Simulation summary

r²SCAN ΔSCF on r²SCAN+rVV10 geometries run on bare alpha-quartz SiO2 (0001) with a siloxane (Si–O–Si) bridged termination, C atom (in C9H24HfN3; bonded to 2 H, N and C; one of 3 alike) of the adsorbed product of the step Hf(NEtMe)4 → Hf(NEtMe)3* + NEtMe*, coverage 0.70 per nm² (remark: not checked against measurements; the product may have lower forms) finished: ΔBE(C 1s) vs. gas-phase TEMAHf (reference C bonded to 2 H, N and C) = 0.13 eV, initial-state effect on the C 1s BE shift, referenced to C with 2 H, N and C neighbours in gas-phase tetrakis(ethylmethylamido)hafnium = 0.82 eV, final-state (screening) contribution to the C 1s core-level shift relative to C bonded to 2 H, N and C in gaseous Hf(NEtMe)4 = -0.69 eV
PBEsol ΔSCF on r²SCAN+rVV10 geometries run on hydroxylated monoclinic HfO2(001), with 7.6 bridging OH per nm², C atom (bonded to 3 H and N; one of 2 alike) of intact adsorbed HNMe2, coverage 0.95 per nm² (remark: not checked against measurements) finished: ΔEB(C 1s) vs. C bonded to 3 H and N in gas-phase HNMe2 = -0.88 eV